Computed values

compound & symmetry & system & functional & remark & result \\
\hline
Co2Cu2Ni & Immm & - & GGA-PBEsol & - & mean atomic volume 10.7 Å^3/atom \\
HfZrO4 & Pmmn & -1% biaxial strain in the (001) plane & PET-MAD-S 1.6 (machine-learned potential) & - & total energy per atom referenced to zero strain 4.157 meV per atom; avg. in-plane stress (+ = tension) -6.026 GPa \\
GaN4Y3 & P-43m & - & GGA-PBE & - & mean atomic volume 16.6 Å^3/atom \\
CeDyFe2Si2 & P4mm & - & GGA-PBEsol & - & theoretical bandgap 0.00 eV \\
Ge2Bi2STe4 & Cm & - & SevenNet-l3i5 (machine-learned potential) & - & enthalpy of formation -0.13 eV per atom \\
Zr3TiZn8 & R3m & - & r²SCAN & - & unit-cell edge length a 5.148 Å; unit cell dimension c 25.23 Å; calculated density 7.266 g/cm³; mean nearest-neighbour (NN) spacing 2.704 Å; minimum first-shell distance around Zr 2.960 Å; longest Zr bond length in the first coordination shell 3.183 Å \\
CN4Zr5 & C2/m & - & MACE-MPA-0 (machine-learned potential) & without LO-TO splitting & highest Γ-point phonon frequency 523 1/cm \\
cubic lead zirconium oxide & - & - & PBE+U & - & theoretical bandgap 2.33 eV \\
TiNbSiGe & Pmm2 & +1% biaxial strain in the (001) plane & r²SCAN & - & electronic density of states near the Fermi level (within about 0.2 eV) 0.501 states/eV per atom; total energy per atom referenced to zero strain 3.209 meV per atom; avg. in-plane stress (+ = tension) 3.221 GPa \\
Ba2BiO6Ta & P4/mmm & at 16 GPa & TPSS & - & mean atomic volume 14.5 Å^3/atom \\
C3Nb2Ta3Ti & Cm & - & SCAN & - & electronic density of states near the Fermi level (within about 0.2 eV) 0.374 states/eV per atom \\
AsB2N & R3m & constrained to the B2NP lattice & MACE-MPA-0 (machine-learned potential) & without LO-TO splitting & highest Γ-point phonon frequency 1106 1/cm \\